{"formula": "cubic BaSrMgMoO6", "sg": "No. 216", "xc": "PBEsol", "remark": "doubtful: the cell and its end members may not have kept one structure", "energy of mixing from Ba2MgMoO6 and Sr2MgMoO6 in the Fm-3m structure [meV/atom]": 5.694}